* Hf4CN3 (space group Pm-3m): SCAN volume 12 Å³/atom